Simulation summary

crystal & symmetry & theory & ε2^inter(0.5 eV) & ε2^inter(0.75 eV) & ε2^inter(1 eV) & ε2^inter(1.25 eV) & ε2^inter(1.5 eV) & ε2^inter(2 eV) \\
\hline
Zr4Ru2In5 & P2/m & r2SCAN meta-GGA & 66 & 44 & 40 & 36 & 31 & 22 \\